1. SbScO3 (space group R3m): HSE06+BSE BSE refractive index at 589 nm 2.273
2. AlSiCN (space group P3m1), +2.4% biaxial strain in the (0001) plane, other dimensions held: HSE06+BSE BSE refractive index at 589 nm 2.538
3. CaH$_{6}$Pd (space group R$\bar{3}$m): HSE06+BSE BSE refractive index at 589 nm 2.881
4. Ba$_{2}$GeO$_{6}$Zr (space group Fm$\bar{3}$m): HSE06+BSE BSE refractive index at 589 nm 2.200